DFT results

1. rhombohedral yttrium selenate (Y₂(SeO₄)₃) (space group #167): DFT (r2SCAN) Y 4d electron count per atom (filled states) 1.1, yttrium 4d band centre (filled states only, valence band top at zero) -3.02 eV, Se 4p electron count per atom (filled states) 1.3, selenium 4p band centre (filled states only, valence band top at zero) -5.22 eV, O 2p electron count per atom (filled states) 4.9, oxygen 2p band centre (filled states only, valence band top at zero) -1.93 eV
2. monoclinic CuInSeS (space group #9): DFT (r2SCAN) Cu 3d electron count per atom (filled states) 9.8, copper 3d band centre (filled states only, valence band top at zero) -1.76 eV, In 5s electron count per atom (filled states) 1.0, indium 5s band centre (filled states only, valence band top at zero) -6.85 eV, In 5p electron count per atom (filled states) 1.5, Se 4p electron count per atom (filled states) 4.7
3. tetragonal Sr₈Bi₄OF₂ (space group #139): r2SCAN+rVV10 F 2p electron count per atom (filled states) 5.8, fluorine 2p band centre (filled states only, valence band top at zero) -7.19 eV
4. monoclinic BaPdPtBi₂ (space group #11): r2SCAN+rVV10 Bi 6s electron count per atom (filled states) 1.8, bismuth 6s band centre (filled states only, Fermi level at zero) -11.16 eV, Bi 6p electron count per atom (filled states) 3.6, bismuth 6p band centre (filled states only, Fermi level at zero) -3.12 eV
5. orthorhombic ScSe₅ (space group #63): r2SCAN+rVV10 Sc 3d electron count per atom (filled states) 1.8, Se 4p electron count per atom (filled states) 4.2, selenium 4p band centre (filled states only, Fermi level at zero) -2.83 eV
6. orthorhombic Ba₂Au₆AlSi (space group #71): DFT (r2SCAN) Ba 5p electron count per atom (filled states) 6.0, barium 5p band centre (filled states only, Fermi level at zero) -14.16 eV, Au 5d electron count per atom (filled states) 9.7, gold 5d band centre (filled states only, Fermi level at zero) -4.77 eV, Al 3p electron count per atom (filled states) 2.9, aluminum 3p band centre (filled states only, Fermi level at zero) -3.26 eV
7. Co7Ni2 (space group P-31m): DFT (r2SCAN) Co 3d electron count per atom (filled states) 7.7, cobalt 3d band centre (filled states only, Fermi level at zero) -2.93 eV, Ni 3d electron count per atom (filled states) 8.8, nickel 3d band centre (filled states only, Fermi level at zero) -2.38 eV
8. hexagonal LaNiPdAl (space group #186): DFT (r2SCAN) La 5d electron count per atom (filled states) 2.1, lanthanum 5d band centre (filled states only, Fermi level at zero) -2.40 eV, La 4f electron count per atom (filled states) 0.2, lanthanum 4f band centre (filled states only, Fermi level at zero) -1.95 eV, Ni 3d electron count per atom (filled states) 8.9, nickel 3d band centre (filled states only, Fermi level at zero) -1.72 eV